According to DFT-r2SCAN, Nb substituting for Ta in TiTaC2 (P4/mmm) (1 in 8) has a substitution energy of 0.2 eV.
At the AM05 level, K$_{Ag}$ in LiAgGa$_{2}$Te$_{4}$ (I-4) (substituted fraction x = 1/4) (remark: doubtful: it includes the strain energy of another functional's geometry) shows a substitution energy of -0.9 eV.
At the DFT-PBEsol level, Au$_{Zn}$ in ZnN$_{2}$O$_{6}$ (Pa-3) (substituted fraction x = 1/4) shows a substitution energy of 4.0 eV.
According to AM05, Ta$_{Ti}$ in TiWSi$_{4}$ (F222) (substituted fraction x = 1/6) (remark: doubtful: it includes the strain energy of another functional's geometry) has a substitution energy of 0.7 eV.
According to DFT-r2SCAN, Hf$_{Sc}$ in ordered Sc$_{0.5}$In$_{0.5}$N (R-3m) (substituted fraction x = 1/7) (remark: doubtful: it includes the strain energy of another functional's geometry) has a substitution energy of 1.1 eV.
According to BLYP, I$_{S}$ (site 3 of 5) in ordered CdS$_{0.625}$Se$_{0.375}$ (P3m1) (substituted fraction x = 1/15) (remark: doubtful: it includes the strain energy of another functional's geometry) has a substitution energy of 0.8 eV.
At the PET-OMat-S+D3(BJ) (machine-learned potential) level, Bi$_{S}$ (next to 3 Ti) in TiSnS$_{4}$ (P-3m1) (-1.2% biaxial strain in the (0001) plane, 1/16 doping) shows a substitution energy of 2.3 eV.
According to DFT-PBEsol, Eu$_{Rb}$ (next to 4 As, 4 Ca, 4 Rb and 2 Sb) in Rb$_{2}$Ca$_{2}$AsSb (P4mm) (+1.5% biaxial strain in the (001) plane, 1/8 doping) has a substitution energy of 0.7 eV.
According to PET-MAD-S 1.6 (machine-learned potential), As substituting for Ge in ThRu2Ge2 (I4/mmm) (1 in 10) has a substitution energy of -0.3 eV.
At the DFT (LDA) level, Cl$_{S}$ in ordered Ge$_{0.5}$Si$_{0.5}$S$_{2}$ (I-4) (substituted fraction x = 1/20) (remark: doubtful: it includes the strain energy of another functional's geometry) shows a substitution energy of 0.5 eV.
At the DFT-PBE level, Ge substituting for P in GaP (I-4m2) (under +2.4% of biaxial strain in the (001) plane, 1 in 16) shows a substitution energy of 1.5 eV.
At the SevenNet-l3i5 (machine-learned potential) level, Pb$_{Al}$ in InAlTe$_{3}$ (R-3) (substituted fraction x = 1/6) shows a substitution energy of 0.5 eV.
According to DFT-PBE, Zn substituting for Si (site 4 of 4) in IrPt3Si4 (Pm) (1 in 16) has a substitution energy of 0.3 eV.
According to DFT (LDA), Sn$_{Al}$ in Sc$_{2}$InAlO$_{6}$ (R3) (substituted fraction x = 1/4) (remark: doubtful) has a substitution energy of 5.5 eV.
According to PET-OMat-S (machine-learned potential), In$_{Si}$ (site 2 of 2) in ordered Ge$_{1.5}$Si$_{1.5}$N$_{4}$ (C2) (substituted fraction x = 1/6) has a substitution energy of 3.8 eV.
At the PBEsol+D3 level, Sb substituting for Ge in SiGeO4 (Cmmm) (1 in 4) (remark: doubtful: it includes the strain energy of another functional's geometry) shows a substitution energy of 3.6 eV.
According to LAK, Bi$_{Se}$ in Cd$_{2}$HgSeTe$_{2}$ (P3m1) (substituted fraction x = 1/4) (remark: doubtful: it includes the strain energy of another functional's geometry) has a substitution energy of 2.3 eV.
At the optB88-vdW level, B$_{N}$ in ZrN (P6$_{3}$/mmc) (+0.8% biaxial strain in the (0001) plane, 1/18 doping) (remark: doubtful: it includes the strain energy of another functional's geometry) shows a substitution energy of 3.3 eV.
According to DFT-PBE, P substituting for Si (site 1 of 4) in SnSi2C3 (Cm) (1 in 8) has a substitution energy of 1.9 eV.
According to PBE+D3(BJ), Re$_{Mo}$ in MoSSe (P-3m1) (-3% biaxial strain in the (0001) plane (indexed on the ordered cell), 1 in 8) has a substitution energy of 1.5 eV.
According to DFT-PBEsol, Bi$_{Ge}$ in ordered Ge$_{0.1}$Si$_{0.9}$ (R3m) (substituted fraction x = 1/4) has a substitution energy of 1.5 eV.
At the PBE+D3(BJ) level, Te$_{Sb}$ in Ga$_{2}$Al$_{2}$P$_{3}$Sb (R3m) (substituted fraction x = 1/4) (remark: doubtful: it includes the strain energy of another functional's geometry) shows a substitution energy of -0.1 eV.
According to r2SCAN+D3(BJ)-ATM, F$_{O}$ (site 1 of 2) in byströmite (MgSb$_{2}$O$_{6}$) (substituted fraction x = 1/24) has a substitution energy of 0.4 eV.
According to MACE-MPA-0 (machine-learned potential), Bi substituting for Zr in Ruddlesden-Popper Ba2ZrO4 (I4/mmm) (1 in 5) has a substitution energy of 7.2 eV.
According to MS2, Si$_{As}$ in In$_{2}$AlP$_{2}$As (P3m1) (substituted fraction x = 1/4) (remark: doubtful: it includes the strain energy of another functional's geometry) has a substitution energy of 1.6 eV.
According to PET-OMat-S (machine-learned potential), Ga$_{Si}$ in C11b WSi$_{2}$ (substituted fraction x = 1/18) has a substitution energy of 0.7 eV.
At the PET-MAD-S 1.6+D3(BJ) (machine-learned potential) level, Cd$_{Cu}$ (site 2 of 2) in kesterite Cu$_{2}$ZnSnS$_{4}$ (substituted fraction x = 1/8) shows a substitution energy of -0.1 eV.
At the r2SCAN+D3(BJ)-ATM level, Ti$_{Ta}$ (site 3 of 3) in TaNbO$_{5}$ (P1) (substituted fraction x = 1/6) (remark: doubtful: it includes the strain energy of another functional's geometry) shows a substitution energy of 2.0 eV.
At the DFT (LDA) level, Zn$_{Ga}$ in a sheet of GaSe (substituted fraction x = 1/18) (remark: doubtful: it includes the strain energy of another functional's geometry) shows a substitution energy of 0.9 eV.
At the PBE+D3(BJ) level, Hg$_{Al}$ (site 1 of 4) in InAl$_{2}$N$_{3}$ (P3m1) (substituted fraction x = 1/12) (remark: doubtful: it includes the strain energy of another functional's geometry) shows a substitution energy of 6.0 eV.
At the PBE+D3(BJ) level, Sr$_{Ca}$ in tr6-CaSi$_{2}$ (substituted fraction x = 1/8) (remark: doubtful: it includes the strain energy of another functional's geometry) shows a substitution energy of 0.2 eV.
According to PET-OMat-S (machine-learned potential), Mg$_{Ag}$ in AgAl$_{6}$ (C2/m) (substituted fraction x = 1/4) has a substitution energy of 0.0 eV.